{"compound": "hydroxylated alpha-phase Al2O3 (0001) with 15.3 × 10¹⁴ bridging OH groups per cm²", "system": "Al atom (bonded to 3 C, and to O of the surface) of intact adsorbed AlEt3, surface coverage 0.73 nm⁻²", "method": "PBEsol ΔSCF on r2SCAN+rVV10 geometries", "remark": "not checked against measurements", "ΔBE(Al 2p3/2) relative to Al bound to 3 C in TEAl vapor [eV]": -2.31}